Calculated properties

r2SCAN predicts that AlNaSe$_2$SnTe$_2$ [C2, monoclinic] (remark: doubtful) has a hole mass (harmonic mean over directions) of 1.381 m_e. MS0 gives AgAlSn$_2$Sr [I$\bar{4}$m2, tetragonal] a density of states within about 0.2 eV of the Fermi level of 0.343 states/eV per atom. PBEsol+DMFT predicts that F$_6$NiSc [P$\bar{1}$, triclinic] (fixed ScPtF$_6$ cell) has a largest lasting moment of a d shell in the paramagnet of 2.823 μB and a largest instantaneous moment of a d shell of 2.850 μB. PET-MAD-S 1.6 (machine-learned potential) gives In5P2Sb3 [I-4m2] a shear modulus (Hill average) of 23.27 GPa, a Young's modulus (Hill average) of 60.48 GPa, an elastic constant C11 of 86.63 GPa, an elastic constant C12 of 23.99 GPa, an elastic constant C13 of 39.97 GPa and an elastic constant C33 of 71.42 GPa. r2SCAN predicts that In$_2$LaN$_5$Sc$_2$ [C2/m, monoclinic] has a mean distance from the La site to its 6 nearest neighbours of 2.499 Å. PBEsol predicts that IrPrSi [P4/nmm, tetragonal] has a bulk modulus of 98 GPa. HSE06 predicts that Cs$_2$FI$_3$V [Immm, orthorhombic] has a computed band gap of 2.90 eV. TM predicts that K$_2$NbO$_6$Ru [Fm$\bar{3}$m, cubic] has a density of states within about 0.2 eV of the Fermi level of 0.546 states/eV per atom. LDA predicts that RhSr$_2$ [Fm$\bar{3}$m, cubic] (remark: without LO-TO splitting) has a top optical phonon of 130 cm-1. r²SCAN+rVV10 predicts that CaGa$_2$GePd [I4mm, tetragonal] (remark: doubtful: it includes the strain energy of another functional's geometry) has an energy of formation of -0.64 eV/atom. PBEsol predicts that hexagonal CrSi$_2$ (under biaxial strain of -2% in the (0001) plane) has a lowest optical phonon at the zone centre (negative if imaginary) of 208.9 cm⁻¹. MACE-MPA-0 (machine-learned potential) predicts that Nb3Co4Cu [I4/mmm] has a volume of 13.5 Å³/atom. BEEF-vdW gives Al$_4$As$_2$NSb [I$\bar{4}$, tetragonal] (fixed Ga$_4$NAs$_2$Sb cell) (remark: without LO-TO splitting) a top optical phonon of 498 cm-1. MACE-MPA-0 (machine-learned potential) predicts that Al$_4$Nb$_5$TiW$_2$ [I4mm, tetragonal] (remark: doubtful: the cells may differ in a second way, such as a distortion that only some of them made, so their differences needn't come from the stated change) has a lowest optical phonon at the zone centre (negative if imaginary) of -96.27 cm⁻¹. r2SCAN gives Zn4SeSPo2 [I-4] (+1% uniaxial strain along [110]) a lowest optical phonon at the zone centre (negative if imaginary) of 52.75 cm⁻¹. HSE06 gives Ca2Pd [I4/mmm] a computed band gap of 0.00 eV.